DFT results

Ta2W4Mo (R-3m) by r²SCAN -> net magnetic moment μ 0.00 μB per atom
Ti$_{3}$VN (P2/m, monoclinic) by r²SCAN -> net magnetic moment μ 0.31 μB per atom
Mg$_{24}$Zn$_{4}$Ni$_{3}$GeO$_{32}$ (I4/mmm, tetragonal) by r²SCAN+U (remark: the magnetic order is undecided) -> net magnetic moment μ 0.03 μB per atom
Co5Ga (C2/m) by r²SCAN -> net magnetic moment μ 1.42 μB per atom
K$_{2}$Cd$_{2}$O$_{3}$ (P2$_{1}$/c, monoclinic) by r²SCAN -> net magnetic moment μ 0.00 μB per atom
TiNb$_{3}$O$_{6}$ (R$\bar{3}$, rhombohedral) by r²SCAN -> net magnetic moment μ 0.00 μB per atom
Sc$_{6}$ReO$_{12}$ (R$\bar{3}$, rhombohedral) by r²SCAN+rVV10 (remark: the magnetic order is undecided) -> net magnetic moment μ 0.05 μB per atom
RbCr$_{3}$O$_{8}$ (C2/m, monoclinic) by HSE06 -> net magnetic moment μ 0.00 μB per atom
Ta2Pt3S8 (Pbam) by r²SCAN -> net magnetic moment μ 0.00 μB per atom
Nb8Mo7SbO32 (Fmm2) by HSE06 -> net magnetic moment μ 0.06 μB per atom
MgAlO(PO$_{4}$) (Pnnm, orthorhombic) by r²SCAN -> net magnetic moment μ 0.00 μB per atom
CdZn$_{4}$Se$_{4}$S (Imm2, orthorhombic) by r²SCAN -> net magnetic moment μ 0.00 μB per atom
Cs2Sn3I8 (C2/m) by HSE06 -> net magnetic moment μ 0.00 μB per atom
Sr$_{7}$Mn$_{4}$O$_{15}$ (P2$_{1}$/c, monoclinic) by r²SCAN+U+rVV10 -> net magnetic moment μ 0.00 μB per atom
Al$_{2}$BiP (I$\bar{4}$2d, tetragonal) by HSE06 -> net magnetic moment μ 0.00 μB per atom
Sc2PdGe (Fm-3m) by r²SCAN -> net magnetic moment μ 0.00 μB per atom
Tl4Si5O12 (C2/c) by r²SCAN -> net magnetic moment μ 0.00 μB per atom
La$_{8}$InAl$_{7}$O$_{24}$ (Pm$\bar{3}$m, cubic) by r²SCANh -> net magnetic moment μ 0.00 μB per atom
In$_{6}$IrO$_{12}$ (R$\bar{3}$, rhombohedral) by r²SCAN -> net magnetic moment μ 0.00 μB per atom
Cu$_{3}$VO$_{4}$ (I$\bar{4}$2m, tetragonal) by r²SCAN -> net magnetic moment μ 0.00 μB per atom
Tc$_{3}$Mn$_{4}$Ga$_{2}$ (P$\bar{1}$, triclinic) by r²SCAN -> net magnetic moment μ 0.00 μB per atom
Cd(SH)Br (P6$_{3}$mc, hexagonal) by r²SCAN+rVV10 -> net magnetic moment μ 0.00 μB per atom
La2NBr2 (R-3m) by r²SCAN+rVV10 -> net magnetic moment μ 0.00 μB per atom
Sr$_{2}$Ga$_{2}$F$_{10}$·H$_{2}$O (Cmce, orthorhombic) by r²SCAN -> net magnetic moment μ 0.00 μB per atom